{"formula": "bare Pd(111)", "case": "O atom (in C5O5W; bonded to C; O-C 1.16 Å; one of 4 alike) of reacted W(CO)6 (split into C5O5W (on Pd) and CO (on Pd)), coverage 0.95 per nm²", "xc": "r²SCAN+rVV10", "remark": "other products may be lower", "vertical distance above the highest heavy atom of the adsorbate-free surface [Å]": 3.0}
{"formula": "HfO2(-111) (monoclinic, clean surface)", "case": "F atom (in F4W; bonded to W, and to Hf of the surface; F-W 2.25 Å, F-surface Hf 2.06 Å) of the adsorbed product of the step WF5* → WF4* + F* (earlier: WF6 dissociates at its bond to F), surface concentration Γ = 0.76 nm⁻²", "xc": "r²SCAN+rVV10", "remark": "the product may have lower forms", "vertical distance above the highest heavy atom of the adsorbate-free surface [Å]": 0.7}
{"formula": "bare monoclinic ZrO2(-111)", "case": "F atom (bonded to Si; F-Si 1.63 Å) of intact adsorbed SiF4, coverage 0.75 per nm²", "xc": "r²SCAN+rVV10", "remark": "at best metastable, as a reacted form is lower", "vertical distance above the highest heavy atom of the adsorbate-free surface [Å]": 1.4}
{"formula": "pristine (10-10)-oriented slab of wurtzite-phase ZnO", "case": "F atom (in F5W; bonded to W; F-W 1.83 Å; one of 3 alike) of the adsorbed product of the step WF6 → WF5* + F*, surface concentration Γ = 0.75 nm⁻²", "xc": "r²SCAN+rVV10", "remark": "the product may have lower forms", "vertical distance above the highest heavy atom of the adsorbate-free surface [Å]": 2.4}